Computed values

With RPBE on r2SCAN geometries, we obtain for chromium diffusion via vacancies in MoN (space group Pnma, no. 62) (on Mo's site, paired with a vacancy of Mo, axes b < c < a, rich limits set by the pure elements or spontaneous vacancies, ignoring other compounds) (remark: the same calculation in r2SCAN missed its lab check; the perfect host can distort, which makes this less sure; diffusion in real samples may be far faster) an activation energy for diffusion including vacancy formation in the molybdenum-rich limit of 2.76 eV and an activation energy for diffusion including vacancy formation in the nitrogen-rich limit of 2.32 eV. Calculations on tungsten diffusion via vacancies in OsAl (space group Pm3̄m, no. 221) (starting from W on Os's site and a vacancy of Os, whose lowest pair has W moved to Al's site, rich limits set by the pure elements or spontaneous vacancies, ignoring other compounds) with RPBE on r2SCAN geometries (remark: the same calculation in r2SCAN missed its lab check; may not be converged with the cell's size; an upper bound; diffusion in real samples may be far faster) yield an activation energy for diffusion including vacancy formation in the osmium-rich limit of 3.67 eV and an activation energy for diffusion including vacancy formation in the aluminum-rich limit of 2.95 eV. With r2SCAN, we obtain for magnesium diffusion via vacancies in ScAl (space group Pm3̄m, no. 221) (on Sc's site, paired with a vacancy of Sc, rich limits set by the pure elements or spontaneous vacancies, ignoring other compounds) (remark: this method missed its lab check; the whole cell distorts, so it may depend on the cell's size; an upper bound; diffusion in real samples may be far faster) an activation energy for diffusion including vacancy formation in the scandium-rich limit of 2.83 eV and an activation energy for diffusion including vacancy formation in the aluminum-rich limit of 1.85 eV. Calculations on magnesium diffusion via vacancies in RhAl (space group Pm3̄m, no. 221) (on Al's site, paired with a vacancy of Al, rich limits set by the pure elements or spontaneous vacancies, ignoring other compounds) with PBEsol on r2SCAN geometries (remark: the same calculation in r2SCAN missed its lab check; diffusion in real samples may be far faster) yield an activation energy for diffusion including vacancy formation in the rhodium-rich limit of 2.26 eV and an activation energy for diffusion including vacancy formation in the aluminum-rich limit of 4.19 eV. Calculations on rhenium diffusion via vacancies in TiSi (space group Pnma, no. 62) (on Ti's site, paired with a vacancy of Ti, axes b < c < a, rich limits set by the pure elements or spontaneous vacancies, ignoring other compounds) with optB86b-vdW on r2SCAN geometries (remark: the same calculation in r2SCAN missed its lab check; diffusion in real samples may be far faster) yield an activation energy for diffusion including vacancy formation in the titanium-rich limit of 6.24 eV and an activation energy for diffusion including vacancy formation in the silicon-rich limit of 4.70 eV. Calculations on beryllium diffusion via vacancies in Nb (space group Im3̄m, no. 229) (on Nb's site, paired with a vacancy of Nb) with optB86b-vdW on r2SCAN geometries (remark: the same calculation in r2SCAN missed its lab check on differences between solutes) yield an activation energy of diffusion with equilibrium vacancies of 3.30 eV and a Q at fixed vacancy concentration of 0.50 eV. With PBEsol on r2SCAN geometries, we obtain for gallium diffusion via vacancies in WC (space group P6̄m2, no. 187) (on W's site, paired with a vacancy of W, rich limits set by the pure elements or spontaneous vacancies, ignoring other compounds) (remark: the same calculation in r2SCAN missed its lab check; diffusion in real samples may be far faster) an activation energy for diffusion including vacancy formation in the tungsten-rich limit of 9.50 eV and an activation energy for diffusion including vacancy formation in the carbon-rich limit of 9.00 eV. With RPBE on r2SCAN geometries, we obtain for Sc migration by the vacancy mechanism in Ni2Al3 (space group P-3m1) (starting from Sc on Ni's site and a vacancy of Ni, whose lowest pair has Sc moved to Al's site, rich limits set by the pure elements or spontaneous vacancies, ignoring other compounds) (remark: the same calculation in r2SCAN missed its lab check; may not be converged with the cell's size; an upper bound; diffusion in real samples may be far faster) an activation energy for diffusion including vacancy formation in the nickel-rich limit of 2.74 eV and an activation energy for diffusion including vacancy formation in the aluminum-rich limit of 1.25 eV. Calculations on cadmium diffusion via vacancies in Pd₂Si (space group P6̄2m, no. 189) (on Pd's site, paired with a vacancy of Pd, rich limits set by the pure elements or spontaneous vacancies, ignoring other compounds) with PBEsol on r2SCAN geometries (remark: the same calculation in r2SCAN missed its lab check; diffusion in real samples may be far faster) yield an activation energy for diffusion including vacancy formation in the palladium-rich limit of 3.02 eV and an activation energy for diffusion including vacancy formation in the silicon-rich limit of 1.87 eV. Calculations on beryllium diffusion via vacancies in HfN (space group Fm3̄m, no. 225) (on N's site, paired with a vacancy of N, rich limits set by the pure elements or spontaneous vacancies, ignoring other compounds) with optB86b-vdW on r2SCAN geometries (remark: the same calculation in r2SCAN missed its lab check; diffusion in real samples may be far faster) yield an activation energy for diffusion including vacancy formation in the hafnium-rich limit of 3.73 eV and an activation energy for diffusion including vacancy formation in the nitrogen-rich limit of 5.39 eV. Calculations on rhenium diffusion via vacancies in RhSi (space group Pnma, no. 62) (on Rh's site, paired with a vacancy of Rh, axes b < a < c, rich limits set by the pure elements or spontaneous vacancies, ignoring other compounds) with optB86b-vdW on r2SCAN geometries (remark: the same calculation in r2SCAN missed its lab check; diffusion in real samples may be far faster) yield an activation energy for diffusion including vacancy formation in the rhodium-rich limit of 5.39 eV and an activation energy for diffusion including vacancy formation in the silicon-rich limit of 3.82 eV. With r2SCAN, we obtain for gold diffusion via vacancies in TaN (space group P6̄2m, no. 189) (on Ta's site, paired with a vacancy of Ta, rich limits set by the pure elements or spontaneous vacancies, ignoring other compounds) (remark: this method missed its lab check; may not be converged with the cell's size; diffusion in real samples may be far faster) an activation energy for diffusion including vacancy formation in the tantalum-rich limit of 6.63 eV and an activation energy for diffusion including vacancy formation in the nitrogen-rich limit of 3.93 eV.